short-circuited TiN(111)/Hf0.5Zr0.5O2(001)/TiN(111) capacitor with a polar Pca2_1 film and N-terminated electrodes, 8 cation planes thick, ordered alloy, rock-salt TiN strained to fit the film, abrupt single-domain model, polarization counted from cubic fluorite, with 1 O added for each outermost cation at its top interface, polarized away from the top interface by r²SCAN+rVV10 (remark: the same calculation in HSE06 missed its lab check; an electrode reconstructed; sensitive to spin) → electron barrier height for polarization directed away from the interface 3.80 eV, n-type Schottky barrier with polarisation pointing towards the interface 4.37 eV, φBp at the interface where P points from the electrode into the film 0.83 eV, hole barrier height for polarization directed toward the interface 0.26 eV